Calculated properties

| formula | space group | case | theory | remark | ΔE_sub [eV] |
|---|---|---|---|---|---|
| LaZnSn | P6₃/mmc | zirconium incorporated on the lanthanum sublattice (ZrLa) (site 1 of 2), 1 of 12 replaced | r2SCAN+SOC | - | 2.1 |
| LaY2Ni4Zn2 | C2/m | Sc substituting for Y, 1 in 8 | PBEsol | - | 0.0 |
| Ag₃AuSe₂ | I4₁32 | mercury incorporated on the gold sublattice (HgAu), 1 of 4 replaced | PBEsol | doubtful | 0.4 |
| TaWGe | P31m | Mo substituting for Ta, 1 in 9 | PBEsol | - | 0.8 |
| Ti3AlC | Pm-3m | Bi substituting for Al, 1 in 8 | vdW-DF3-opt2 | doubtful: it includes the strain energy of another functional's geometry | 0.9 |
| Co₂NiAg | P4/mmm | zinc incorporated on the nickel sublattice (ZnNi), 1 of 8 replaced | vdW-DF2 | doubtful: it includes the strain energy of another functional's geometry | -0.2 |
| MnFe2Al | I4/mmm | Ga substituting for Al, 1 in 8 | r²SCAN | doubtful: it includes the strain energy of another functional's geometry | 2.1 |
| Hf3Pd3Zn2 | P63/mcm | In substituting for Zn, 1 in 8 | HSE06 | - | -0.1 |